Simulation summary

At the HSE06 level, the (001) surface plane of rutile SnO2 (9.7 Å film) shows a calculated smallest direct gap of 1.986 eV. In the lab, bulk SnO2 (P42/mnm) shows a band gap of 3.6 eV (bulk).
At the LDA level, the (010) surface plane of Hg4S2SeTe (#8) (6.5 Å film) shows a calculated smallest direct gap of 1.139 eV.
At the HSE06@PBE level, InGaSeTe (#156) shows a calculated smallest direct gap of 0.915 eV.
According to HSE03, the (11-20) surface plane of SnGe4SeTe4 (#160) (6.3 Å film) has a calculated smallest direct gap of 1.044 eV.
At the HSE06 level, SnSi2 (#156) shows a calculated smallest direct gap of 0.594 eV.
According to WC, the (100) surface plane of GeSi5 (#119) (3.9 Å film, hydrogen-capped) has a calculated smallest direct gap of 2.019 eV.
At the PBE level, the (0001) surface plane of β-Si3N4 (#176) (4.4 Å film) shows a calculated smallest direct gap of 1.306 eV. In experiments on bulk Si3N4 (γ, spinel, Fd-3m), the band gap is 5.05 eV.
According to PBE+D3(BJ), a free-standing 2D crystal of 1T-HfS2 (#164) (5 layers) has a calculated smallest direct gap of 1.847 eV.